Calculated properties

CrW2TeO12 (P1) was studied in r2SCAN, where its EFG tensor eigenvalue Vzz for Cr equals 4.24 ×10²¹ V/m², its asymmetry parameter of the electric field gradient at Cr equals 0.17, its abs(CQ) for Cr equals 15.4 MHz, its highest ν_NQR(Cr) equals 7.73 MHz, its EFG tensor eigenvalue Vzz for Te equals -1.48 ×10²¹ V/m² and its asymmetry parameter of the electric field gradient at Te equals 0.58. Zr3CN2 (Immm) was studied in r2SCAN, where its 4d orbital population per Zr atom (occupied states) equals 2.5, its DOS-weighted average of E − EF over occupied Zr 4d states equals -4.14 eV, its 2p orbital population per C atom (occupied states) equals 3.3, its DOS-weighted average of E − EF over occupied C 2p states equals -3.63 eV, its 2p orbital population per N atom (occupied states) equals 4.2 and its DOS-weighted average of E − EF over occupied N 2p states equals -4.97 eV. MgNi4O5(O2)2 (P2/c) was studied in r2SCAN+U, where its O–O nearest-neighbor distance equals 1.32 angstrom, its nearest-neighbour bond length d(Ni–O) equals 1.83 angstrom and its nearest-neighbour bond length d(Mg–O) equals 2.09 angstrom. Ta6W5Rh intermetallic (Immm) was studied in r2SCAN, where its reflectivity for light of wavelength 450 nm equals 52 %, its reflectivity for light of wavelength 550 nm equals 57 %, its reflectivity for light of wavelength 633 nm equals 61 % and its reflectivity for light of wavelength 650 nm equals 61 %. Within r2SCAN, Ba6SrMg5 intermetallic (Immm) is found to have an average QTAIM charge of Ba of 0.85 e, an average QTAIM charge of Sr of 0.69 e and an average QTAIM charge of Mg of -1.16 e. BaAl4Se7 (barium aluminum selenide) (Pmn2_1) was studied in r2SCAN+rVV10, where its energy above hull (E_hull) equals 12 meV atom⁻¹, its cohesive energy per atom equals 4.30 eV atom⁻¹ and its mass density equals 4.25 g/cc. NaBeCl3 (sodium beryllium chloride) (P-1) was studied in r2SCAN+rVV10, where its me* (12° from [01−1]) equals 0.45 m_e, its me* (13° from [011]) equals 0.46 m_e and its electron effective mass at 6° from the normal to the bc plane equals 0.50 m_e. Within r2SCAN+rVV10, HgZn2In2I6 (mercury zinc indium iodide) (P-1) is found to have a heat of formation of -0.52 eV atom⁻¹. Within r2SCAN, AgZn2GaSe4 (silver zinc gallium selenide) (I-42m) is found to have a 4d orbital population per Ag atom (occupied states) of 9.9, an occupied Ag 4d band centre relative to the VBM of -2.98 eV, a 3d orbital population per Zn atom (occupied states) of 10, an occupied Zn 3d band centre relative to the VBM of -6.68 eV, a 4s orbital population per Ga atom (occupied states) of 1.0 and an occupied Ga 4s band centre relative to the VBM of -7.60 eV. Within r2SCAN, low-cristobalite AlPO4 (C222_1) is found to have a ⟨V_Bader⟩(Al) of 3.5 Å3, a ⟨V_Bader⟩(P) of 2.7 Å3 and a ⟨V_Bader⟩(O) of 19.3 Å3. Au5Zn2 intermetallic (Ibam) was studied in r2SCAN, where its ⟨V_Bader⟩(Au) equals 19.2 Å3 and its ⟨V_Bader⟩(Zn) equals 11.0 Å3. Within r2SCAN, Sr2NiAgSn4 intermetallic (Amm2) is found to have a resistivity × MFP, worst axis of 33.2 ×10⁻¹⁶ Ω m². K2LiCuF6 (potassium lithium copper fluoride) (Fm-3m) was studied in r2SCAN, where its magnetization M equals 0.00 Bohr magnetons per atom. Within r2SCAN, NbMnRh2 intermetallic (P4/mmm) is found to have an elastic constant C11 of 278 GPa, an elastic constant C12 of 146 GPa, an elastic constant C13 of 187 GPa, an elastic constant C33 of 317 GPa, an elastic constant C44 of 91.7 GPa and an elastic constant C66 of 98.9 GPa. Sr2Ti4O9F2 (C2/m) was studied in r2SCAN, where its electron effective mass for density of states calculations equals 3.3 m_e, its electron effective density of states (Nc) at 300 K equals 1.5e+20 per cm³, its E_CB2 − E_CB1 equals 0.19 eV, its hole effective mass equals 4.0 m_e, its hole density-of-states effective mass equals 6.7 m_e and its effective density of states at the valence band edge at 300 K equals 4.3e+20 per cm³. Hg2InSe (C2/m) was studied in r2SCAN+rVV10, where its absorptive part of the interband relative permittivity at 0.5 eV equals 1.9, its absorptive part of the interband relative permittivity at 0.75 eV equals 1.5, its absorptive part of the interband relative permittivity at 1 eV equals 1.2, its absorptive part of the interband relative permittivity at 1.25 eV equals 4.4, its absorptive part of the interband relative permittivity at 1.5 eV equals 11 and its absorptive part of the interband relative permittivity at 2 eV equals 17. Within r2SCAN, Mg7Sn5 intermetallic (C2/m) is found to have a reflectivity for light of wavelength 450 nm of 65 %, a reflectivity for light of wavelength 550 nm of 56 %, a reflectivity for light of wavelength 633 nm of 56 % and a reflectivity for light of wavelength 650 nm of 55 %. RbPaAt6 (C2/m) was studied in r2SCAN+rVV10, where its energy above hull (E_hull) equals 5 meV atom⁻¹, its mass density equals 6.49 g/cc and its ΔEf with SOC equals -0.868 eV atom⁻¹. MgHf2Ir2 intermetallic (P4/mbm) was studied in r2SCAN, where its absorptive part of the interband relative permittivity at 0.5 eV equals 55, its absorptive part of the interband relative permittivity at 0.75 eV equals 33, its absorptive part of the interband relative permittivity at 1 eV equals 25, its absorptive part of the interband relative permittivity at 1.25 eV equals 18, its absorptive part of the interband relative permittivity at 1.5 eV equals 17 and its absorptive part of the interband relative permittivity at 2 eV equals 15. Within r2SCAN+U, Mg8Mn3O11 (magnesium manganese oxide) (R-3m) is found to have a computed minimum direct band gap of 3.27 eV. TiCuGeAs (P4/nmm) was studied in r2SCAN, where its elastic constant C11 equals 235 GPa, its elastic constant C12 equals 82.1 GPa, its elastic constant C13 equals 79.8 GPa, its elastic constant C33 equals 171 GPa, its elastic constant C44 equals 66.7 GPa and its elastic constant C66 equals 92.7 GPa. Sr4Pd2Al3 (C2/m) was studied in r2SCAN (remark: metallic, and in good metals electrons carry most of the heat), where its K/μ equals 1.99, its vl equals 3.71 km/s, its sound velocity vT (shear mode) equals 2.03 km/s, its Debye sound velocity vD equals 2.27 km/s, its Debye temp. equals 221 K and its κ_min equals 0.46 W/(m·K). Within r2SCAN+rVV10, CuIn5Se4S4 (P-42m) is found to have a band gap pressure coefficient of 20.5 meV/GPa, a computed band gap volume deformation potential of -0.80 eV, a computed direct-gap volume deformation potential aV of -0.80 eV and a bulk modulus −V(∂P/∂V) of 39.0 GPa. Within r2SCAN, YIrZn2 intermetallic (Pnma) is found to have a heat of formation of -0.58 eV atom⁻¹. Within r2SCAN, BaGaAsF (P4/nmm) is found to have a shear modulus of 15.4 GPa, a modulus of elasticity in tension of 41.5 GPa, a Poisson's ratio of 0.35, a mass density of 5.56 g/cc, a bulk modulus −V(∂P/∂V) of 44.7 GPa and a universal elastic anisotropy index of 1.5. Cs6H3ClF2 (C2/m) was studied in HSE06, where its computed band gap equals 4.22 eV. ScNiCu intermetallic (Cmcm) was studied in r2SCAN, where its width of the energy range where the principal components of Re ε differ in sign equals 0.00 eV and its interband ε2 averaged over 800–2500 nm equals 34. Y3Ni8Ga (R3m) was studied in r2SCAN, where its Y 4d contribution to N(EF) in states per eV per Y atom equals 0.44, its Ni 3d contribution to N(EF) in states per eV per Ni atom equals 0.74, its Ga 4s contribution to N(EF) in states per eV per Ga atom equals 0.055 and its Ga 4p contribution to N(EF) in states per eV per Ga atom equals 0.61. Within r2SCAN, Rh2CrAl intermetallic (P4/mmm) is found to have a N(EF) of 0.51 per eV per atom. TiAs2Te6 (C2/m) was studied in r2SCAN+rVV10, where its heat of formation equals -0.21 eV atom⁻¹. Within r2SCAN+rVV10, BaHoAgSe2S (Cmcm) is found to have an electron effective mass for density of states calculations of 0.63 m_e, an electron effective density of states (Nc) at 300 K of 1.3e+19 per cm³, an E_CB2 − E_CB1 of 0.38 eV, a hole effective mass of 0.65 m_e, a hole density-of-states effective mass of 0.69 m_e and an effective density of states at the valence band edge at 300 K of 1.4e+19 per cm³. K2AgNbTe4 (potassium silver niobium telluride) (Fddd) was studied in r2SCAN+rVV10, where its heat of formation equals -0.73 eV atom⁻¹.